Simulation summary

1. SnGe4O9 (C2, no. 5), copper in an interstitial position: r2SCAN, against HSE06's band edges defect donor level below the conduction band edge 1.87 eV, ionisation energy of the defect's deepest level with respect to the closer band edge 1.87 eV, acceptor ionization energy 2.80 eV
2. SnCd2GeAs4 (I-4, no. 82): HSE06 computed bandgap 0.41 eV